Calculated properties

compound, space group, case, expt., method, remark, result
surface-fluorinated monoclinic HfO2(-111) (F coverage: 18.3 atoms/nm²), -, "ligand transfer F* + SiCl3(CH3) → Cl* + SiFCl2(CH3), which hands Cl to a top Hf atom (originally bonded to 5 F and 3 O), cell area 1.31 nm²", -, r2SCAN+rVV10, "the product has a lower form; the starting site has a lower form; the surface is metastable, as it has a lower form", ZPVE correction to ΔE_rxn (separated products relative to separated reactants) 0.01 eV
"Li–Ru pair (neutral atoms, isolated)", -, "for the lowest state found, signed by the polarity of the ruthenium end", -, scalar-relativistic r2SCAN, -, dipole moment at a separation of 0.35 Å 1.23 D; dipole moment at a separation of 0.4 Å 1.29 D; dipole moment at a separation of 0.45 Å 2.15 D; dipole moment at a separation of 0.5 Å 2.37 D; dipole moment at a separation of 0.6 Å 2.70 D; dipole moment at a separation of 0.7 Å 2.80 D
gaseous InH3(OH2), -, name: aquatrihydridoindium, -, ωB97M-V//ωB97X-D3(BJ), -, H 1s AO contribution to the ionized MO (vertical ionization) 67 %; In 5p AO contribution to the ionized MO (vertical ionization) 26 %; rms radius of the orbital vacated by ionization without geometry relaxation 1.8 Å
wurtzite AlN with Yb on 8.33% of the cation sites, -, "stress-free, one quasi-random Al44Yb4N48 cell, uniform polarization reversal through the layered hexagonal structure", -, GGA-PBEsol, the same calculation in r2SCAN+rVV10 missed its lab check; real films switch at far lower fields, "theoretical intrinsic coercivity from the steepest slope of the polarization-reversal path, forward 24.0 MV/cm; backward-switching intrinsic Ec, from the steepest gradient of the energy–polarization path 23.6 MV/cm"
amorphous oxide with a metal composition of In:Ga:Zn = 3:2:1, -, "Zn atom (bonded to 5 O; to 4 O without the defect; 2.59 Å from the defect) at interstitial H (charge -1; as a hydroxyl; nearest metals Zn at 2.6 Å, Ga at 2.6 Å, In at 2.8 Å, Ga at 2.9 Å and Zn at 3.3 Å)", -, HSE06 on r2SCAN geometries, "such values missed their lab check; a learned potential made the glass; metals trap two of the electrons, and in HSE06 such forms are almost never as stable as charge +1; includes a lasting rearrangement of the glass", electric quadrupole interaction constant C_Q(⁶⁷Zn) 19.8 MHz
SrAlGe, P-6m2, r2SCAN structure, -, r2SCAN+SOC + Boltzmann transport with a constant mean free path, not checked against measurements; the lattice has imaginary phonons at 295 K in one or more functionals, "transverse ordinary magnetoresistance Δρ/ρ0 (three-axis mean, B × mean free path = 100 T·nm) 0.49 %; transverse ordinary magnetoresistance Δρ/ρ0 (three-axis mean, B × mean free path = 1000 T·nm) 23 %; longitudinal orbital MR (three-axis average, field × mean free path = 100 T nm) 0.25 %; longitudinal orbital MR (three-axis average, field × mean free path = 1000 T nm) 12 %"
wurtzite CdSe, "P6_3mc, no. 186", Zn interstitial (Zn_i), -, DD-RSH-CAM, "a lower state may be missing; the guest may have taken a host atom's site; spin-orbit coupling matters here, and is left out; this method missed its lab check", (2+/0) thermodynamic transition level above the valence band edge 2.00 eV; (2+/0) thermodynamic transition level below the conduction band edge 0.11 eV
t-Hf0.5Zr0.5O2:La (P42/nmc) with 6.25% La on the cation sublattice and 1.56% charge-compensating V_O on the O sublattice, -, "in-plane cell vectors of the polar phase's (001) plane scaled by -1% biaxial strain, own orientation of lowest energy, one special quasi-random Hf15Zr15La2O63 cell", -, r2SCAN+rVV10, not checked against measurements, shortest cell edge in the pseudocubic setting 5.015 Å; intermediate pseudocubic lattice constant 5.132 Å; largest pseudocubic lattice parameter 5.228 Å
GaMe3 adsorbed on α-cristobalite SiO2(101) with 2.4 OSiMe3 and 2.4 OH per nm², -, associative (non-dissociative) adsorption at 0.61 nm⁻², -, HSE06-D3//r2SCAN+rVV10, "not checked against measurements; distant slab atoms move, so it may depend on the cell's size; one of several forms of this termination", "adsorption energy, negative when adsorption is favourable -0.65 eV"
gaseous PdOBr, -, name: bromooxopalladium, -, ωB97M-V without VV10//ωB97X-D3(BJ), not checked against measurements, orientationally averaged static electronic polarizability 9.86 Å3
low-density a-InGaZnO4 model with ρ = 5.53 g·cm⁻³, -, "Ga atom (neighbours O at 1.86, 1.87, 1.90, 1.95 and 2.17 Å; nearest metal In at 3.04 Å; 2.59 Å from the defect) at interstitial H (charge +1; as a hydroxyl; nearest metals Ga at 2.4 Å, Ga at 2.6 Å, Zn at 2.6 Å, Zn at 2.9 Å and Ga at 3.0 Å)", -, HSE06 ΔSCF on r2SCAN geometries, "not checked against measurements; a learned potential made the glass; without the cell's charged background, about 0.2 eV higher per unit of positive charge", XPS chemical shift ΔEb of the Ga 2p level relative to its mean in the defect-free film 0.24 eV
Ta, "Im-3m, no. 229", "Ti_Ta at the 1/2⟨111⟩ edge dislocation, Burgers vector b = 1/2⟨111⟩, ξ = ⟨112⟩, glide on (110), linear defect density of 1 per 8.0 Å", -, GGA-PBEsol, the same calculation in r2SCAN missed its lab check, binding energy to the dislocation (positive = attractive) 0.35 eV
"AlN(0001), with three F for every four top Al atoms", -, surface Al atom (bonded to F and 3 N; 1.7 Å below the surface's top heavy atom; one of 3 alike), -, r2SCAN+rVV10, the slab has an unscreened polarization field, Al–F bond length 1.67 Å; d_min(Al–N) 1.91 Å; longest Al–N bond length 1.93 Å
4H-SiC, -, "Cl-vacancy pair (Cl_C–Va_Si), 4H polytype, charge state +1, S = 1, at the hexagonal Si and quasi-cubic C sites, approximately Cs symmetry", -, HSE, such values missed their lab check; not corrected for spin contamination, spin-spin dipolar zero-field splitting parameter D 1861 MHz; magnitude of the spin-spin contribution to the fine-structure parameter E 323 MHz
gaseous Al(CH3)Br2, -, -, -, PBE0-D3(BJ), -, molecular dipole moment 1.90 D; energy of the highest occupied molecular orbital (HOMO) -8.40 eV; calculated HOMO–LUMO separation 7.28 eV; zero-point energy 99.7 kJ/mol; standard molar entropy S°_m(298 K) 352 J/(mol K)
"Pd–Xe pair (neutral atoms, isolated)", -, "state: lowest found, energy reference: free atoms", -, scalar-relativistic LDA, not checked against measurements, pair interaction energy at an interatomic distance of 0.8 Å 685.3 eV; pair interaction energy at an interatomic distance of 0.9 Å 436.1 eV; pair interaction energy at an interatomic distance of 1 Å 275.9 eV; pair interaction energy at an interatomic distance of 1.1 Å 173.9 eV; pair interaction energy at an interatomic distance of 1.2 Å 109.9 eV; pair interaction energy at an interatomic distance of 1.3 Å 69.73 eV
"OH⁻ formation from gaseous HfO(OH) by electron-induced ion-pair dissociation, leaving HfO⁺", -, -, -, r2SCAN-D4//ωB97X-D3(BJ), not checked against measurements, thermodynamic energy threshold E_thr at 0 K 11.13 eV
the aqueous oxidation of the Ge-Si bond of Ge(OSiH3)3-SiH3 (a cluster model of SiGe under its native oxide) by HO2⁻, -, "3 further explicit waters, etchant at 1 mol/L, multistep oxidation", -, PBE0-D3(BJ)/SMD//B3LYP-D4, this method missed its lab check, G(product complex) − G(separated reactants) at 25 °C -450.0 kJ/mol
AlHCl2 adsorbed on the Al-terminated (110) surface of γ-TiAl, -, -, -, rev-vdW-DF2, -, "shortest bond between an Al atom of the adsorbate and an Al atom of the surface 2.59 Å; d_min(Al–Ti), adsorbate Al to surface Ti 2.68 Å; d_min(Cl–Al), adsorbate Cl to surface Al 2.56 Å; d_min(H–Al), adsorbate H to surface Al 1.75 Å; length of the longest Al-Cl bond within the adsorbed species 2.27 Å; Al–H bond distance in the adsorbate 1.77 Å"
overlayer of CH on Si-terminated C54-phase TiSi2(111), -, A = 1.36 nm², -, optB88-vdW//rev-vdW-DF2, not checked against measurements, "E_form per adsorbate (mean, 0.7 nm⁻², reference states CH4(g), H2(g)) 1.12 eV; E_form per adsorbate (mean, 2.2 nm⁻², reference states CH4(g), H2(g)) 1.05 eV; E_form per adsorbate (mean, 4.4 nm⁻², reference states CH4(g), H2(g)) 1.01 eV"
Si2Cl6(ads) on clean Cu(111), -, "coverage 1.14 per nm², reacted: split into Si2Cl5 (on Cu) and Cl (on Cu), 1 Si-Cl bond opened", -, rev-vdW-DF2, the same calculation in r2SCAN+rVV10 missed its lab check; other products may be lower, reactive adsorption energy relative to the gas-phase molecule (negative = exothermic) -1.52 eV
the reaction CF3C(O)2CHC(CF3)O* → CHC(CF3)O* + CF3C(O)O* on Ir(111), -, -, -, harmonic transition-state theory on optB88-vdW//rev-vdW-DF2, the same calculation in rev-vdW-DF2 missed its lab check on barriers, "log10 k_fwd (s⁻¹) at 200 °C 11.6; log10 k_fwd (s⁻¹) at 300 °C 11.9; log10 k_fwd (s⁻¹) at 400 °C 12.1; common logarithm of the rate constant of the back reaction in s⁻¹ per site, at 300 °C and unit coverages 3.2"
"clean GaN(0001)-2×2 with Ga adatoms, strained by −3.0% in its plane", -, "neutral Al atom on Ga's site, surface supercell of 0.99 nm²", -, ωB97M-V//r2SCAN+rVV10, r2SCAN+rVV10 missed its lab check, segregation energy from the fifth atomic layer to an adatom's place (negative if favourable) 2.41 eV; segregation energy from the fifth atomic layer to the top atomic layer (a site that bears an adatom) (negative if favourable) 0.62 eV; segregation energy from the fifth atomic layer to the top atomic layer (a threefold site) (negative if favourable) 0.35 eV; energy change on moving the solute from the fifth to the third atomic layer (negative if favourable) -0.09 eV
gas-phase dissociative electron attachment e⁻ + InMe2(AsH3) → InMe2⁻ + AsH3, -, -, -, r2SCAN-D4//ωB97X-D3(BJ), not checked against measurements, thermodynamic energy threshold E_thr at 0 K -0.96 eV
amorphous In-Ga-Zn oxide (In:Ga:Zn = 4:2:3), -, hydroxyl's H at interstitial H (charge +1), -, r²SCAN, "such values missed their lab check, which had only other elements; a learned potential made the glass; some sites aren't minima in HSE06; some sites include a lasting rearrangement of the glass", "²H quadrupole coupling e²qQ/h (C_Q), average magnitude over 23 sites 0.228 MHz; smallest absolute ²H quadrupole coupling constant C_Q among 23 sites 0.135 MHz; highest absolute value of C_Q(²H) across 23 sites 0.300 MHz; 1σ spread in the magnitude of C_Q(²H) across 23 sites 0.049 MHz; unsigned quadrupolar coupling C_Q of the ²H nucleus, average of the 6 sites where its oxygen atom has bonds to 2 In and 1 Zn 0.207 MHz; size of the quadrupole coupling C_Q of ²H (mean over the 3 sites where its O is bonded to 3 In) 0.253 MHz"
Si dangling bond (backed by three Si) near the interface of HfO2/nitrided SiO2 on Si(001), -, "d = 1.1 Å into Si, interface 1: upper Si(001)/SiO2", -, TASK, one site in one model; the same calculation in HSE06 failed its lab check, "Et − Ev (+1/0), Si 0.13 eV; Et − Ev (0/-1), Si 0.42 eV"
Ge-I, -, "substitutional Pt (Pt_Ge), total magnetic moment 1 μB for q = +1 and 0 μB for q = 0", "Ge (Fd-3m): defect level below the conduction band = 0.17 eV (single crystal, for Pt, electron trap in n-type, reported donor assignment questioned, DLTS), defect level below the conduction band = 0.21 eV (for Pt, electron trap, donor assignment questioned, DLTS)", HISS, the spin is unsure; this method missed its lab check, (+/0) thermodynamic transition level above the valence band edge 0.12 eV; (+/0) thermodynamic transition level below the conduction band edge 0.94 eV
alpha-Al2O3, R-3c, "vacancy of O, net spin 1 μB at charge +1 and 0 μB at charge 0", -, DD-r2SCAN, "such barriers missed their lab check, and real ones can be far lower", "classical electron capture barrier at charge +1 from the configuration coordinate diagram 1.96 eV; Marcus barrier for electron capture in charge state +1 1.45 eV; classical barrier for hole capture at charge state 0 (configuration-coordinate diagram) 1.92 eV; activation barrier for capture of a hole at charge 0, Marcus model 1.88 eV"
"Ta_Si in NbSi2(10-12) (Si-terminated, top-plane site)", -, -, -, BEEF-vdW on rescaled rev-vdW-DF2 geometries, the same calculation in rev-vdW-DF2 missed its lab check on pure metals, Ta-for-Si substitution energy vs. solid tantalum and silicon 2.17 eV; energy change on moving the impurity to this site from an equivalent site 4.1 Å below the surface 0.36 eV
NiSi2 in the amorphous state, -, formed by rapid cooling of the melt, -, LDA on PBEsol geometries, a learned potential made the glass, electronic DOS N(εF) per atom 0.34 states/(eV atom); energy above the Fm-3m crystal 0.250 eV/atom
gaseous Ru(acac), -, name: (acetylacetonato)ruthenium, -, ωB97M-V//ωB97X-D3(BJ), not checked against measurements; a ground state's spin is unsure; spin-contaminated, electron affinity (vertical) 0.15 eV
a-WO3 with 4.1 OH/nm² (W native oxide model), -, "reaction Ru(tmm)(CO)3 → C7H5O3Ru* + H* (by C-H scission; Ru(tmm)(CO)3 = tricarbonyl(trimethylenemethane)ruthenium), 1.46 nm² surface unit cell, gas-phase pressure of 10 Pa", -, transition-state theory on HSE06-D3(BJ)//r2SCAN+rVV10, r2SCAN+rVV10 missed its lab check on sticking probabilities; one patch of a glass that a learned potential made; with estimated vibrations, "log10 of the first-order rate constant for reaction of the adsorbed species, in s⁻¹, at 250 °C -4.2"